Simulation summary

Task: estimate the PET-OMAD-S (machine-learned potential) result for monoclinic Al6 As1 Sb5 (Pm).
Answer: softest optical mode frequency at q = 0 (negative if unstable) 45.81 1/cm

Task: estimate the MACE-MPA-0 (machine-learned potential) result for V2SnSiO8 (Imm2).
Answer: softest optical mode frequency at q = 0 (negative if unstable) 98.08 1/cm

Task: estimate the PET-OMAD-S (machine-learned potential) result for Ta2Nb2VN5 (Imm2).
Answer: softest optical mode frequency at q = 0 (negative if unstable) -136.1 1/cm

Task: estimate the SevenNet-0 (machine-learned potential) result for tetragonal Cr1 Li2 Se2 (P-4m2).
Answer: softest optical mode frequency at q = 0 (negative if unstable) 87.46 1/cm

Task: estimate the vdW-DF-C09 result for 1T-hafnium diselenide.
Answer: softest optical mode frequency at q = 0 (negative if unstable) 96.24 1/cm

Task: estimate the DFT (PBE) result for orthorhombic O4 Si1 Sn1 (Cmmm) (cell parameters taken from SnGeO4) (remark: doubtful).
Answer: softest optical mode frequency at q = 0 (negative if unstable) 169.4 1/cm

Q: What does Stillinger-Weber (force field) give for a 2D sheet of Mo1 S4 W1 (uniaxially strained in-plane by +2%, normal to a shortest lattice vector)?
A: The softest optical mode frequency at q = 0 (negative if unstable) is 139.9 1/cm.

Q: What does LDA+SOC give for trigonal Al2 As1 Bi1 (P3m1)?
A: The softest optical mode frequency at q = 0 (negative if unstable) is 41.85 1/cm.